{"compound": "monoclinic NaLiPuS₃", "space_group": "P2₁/m", "method": "r2SCAN", "V/N [A^3/atom]": 21.7}
{"compound": "tetragonal SrLaSe₂", "space_group": "P4/mmm", "method": "r2SCAN+rVV10", "average QTAIM atomic volume of Sr [Å³]": 18.9, "average QTAIM atomic volume of La [Å³]": 24.1, "average QTAIM atomic volume of Se [Å³]": 36.3}
{"compound": "YAlGe", "space_group": "Cmcm", "method": "r2SCAN", "ρλ product along the least favorable axis [×10⁻¹⁶ Ω m²]": 30.0}
{"compound": "trigonal SrPdWO₆", "space_group": "P312", "method": "r2SCAN shifted to the HSE06 gap", "long-wavelength refractive index": 2.25, "ε_inf": 5.08, "index of refraction at 589 nm": 2.38, "Δn (long-wavelength limit)": 0.264, "optical anisotropy Δn (589 nm)": 0.325, "Abbe number": 13}
{"compound": "Ag8Ga2Al", "space_group": "C2/m", "method": "r2SCAN", "perceptual lightness L*": 89, "CIELAB a*": 0.00, "b* coordinate in CIELAB colour space": 5, "C* (CIELAB color)": 5}
{"compound": "trigonal CsCe₂Br₆", "space_group": "P3̄1m", "method": "HSE06", "size of the largest magnetic moment inside any cerium atomic sphere [Bohr magnetons]": 1.30}
{"compound": "monoclinic MnGeS₃", "space_group": "P2₁/c", "method": "r2SCAN+rVV10", "m*h,∥c [m_e]": 1.2, "mh* (∥ b) [m_e]": 2.2}
{"compound": "triclinic Rh₂Ga₁₃", "space_group": "P1̄", "method": "r2SCAN", "bare plasma frequency ωpl [eV]": 3.86, "rms Fermi velocity ⟨v_F²⟩^(1/2) [×10⁵ m/s]": 6.56, "ρλ [×10⁻¹⁶ Ω m²]": 24.1, "minimum plasma energy ħω_p [eV]": 2.48, "Drude plasma energy (maximum over directions) [eV]": 5.00, "ρ0λ along the best axis [×10⁻¹⁶ Ω m²]": 15.5}
{"compound": "tetragonal Fe₅Ir₄", "space_group": "I4/mmm", "method": "r2SCAN", "ΔHf [eV/atom]": -0.05}
{"compound": "orthorhombic SrGe₂F₁₁", "space_group": "Ima2", "method": "r2SCAN", "me* along c [m_e]": 2.8}
{"compound": "orthorhombic HfPtSi", "space_group": "Pnma", "method": "r2SCAN", "perceptual lightness L*": 77, "CIELAB a*": 1, "b* coordinate in CIELAB colour space": 5, "C* (CIELAB color)": 6}
{"compound": "Tl3Zn2MnF9", "space_group": "P-3m1", "method": "r2SCAN+U", "average on-site plus induced spin moment μs per Mn [Bohr magnetons]": 5}
{"compound": "tetragonal MgMo₄Ir₅", "space_group": "P4/mmm", "method": "r2SCAN", "V/N [A^3/atom]": 14.8}
{"compound": "monoclinic niobium tetrachloride", "space_group": "C2/m", "method": "r2SCAN+rVV10", "mh* (∥ b) [m_e]": 25}
{"compound": "monoclinic Ag₂CdSiTe₃S", "space_group": "Cm", "method": "r2SCAN+rVV10", "density of states effective mass for electrons [m_e]": 0.14, "CB effective density of states at 300 K [cm⁻³]": 1.3e+18, "energy difference between the first and second conduction bands [eV]": 1.03, "mh [m_e]": 0.61, "hole density-of-states effective mass [m_e]": 1.1, "effective density of states for holes at T = 300 K [cm⁻³]": 2.9e+19}
{"compound": "rhombohedral zinc hexafluorostannate", "space_group": "R3̄", "method": "r2SCAN", "bulk modulus B0 [GPa]": 26}